With r2SCAN+rVV10, we obtain for a single Zr adatom on monolayer MoTe$_2$ a distance to the closest Te atom at the energetically most favorable site of 2.78 Å, a height h at the preferred adsorption site, above the top atom of the clean surface of 1.79 Å, a Bader partial charge at the energetically preferred site of 0.92 e and a magnitude of the adatom's Hirshfeld magnetic moment (spin only) at the lowest-energy site of 2.06 μ_B.